According to r²SCAN+rVV10, Ti on W's site in free-standing monolayer WS2 (2H) under 2% biaxial compression has a charge state with the lowest formation energy at midgap EF of -1 e. According to HSE06, Ti_Mo in free-standing monolayer 2H-MoS2 under 2% biaxial compressive strain has a charge state with the lowest formation energy at midgap EF of -1 e, a most positive stable charge state of 0.00 e and a lowest stable charge state of -2 e.